formula; symmetry; system; method; remark; result
Ge2MoN4; P-6m2; carriers: electrons; HSE06; or more; largest principal electron effective mass (HSE06) 50 m₀
Mg3WN4; Pm; -; HSE06; -; computed direct gap Eg^dir 4.30 eV
PdInSn; Cmce; (201) surface; r2SCAN; -; work function φ 4.42 eV
V3In2Na3O12; Ia-3d, No. 230; -; r2SCAN; -; bulk modulus 78 GPa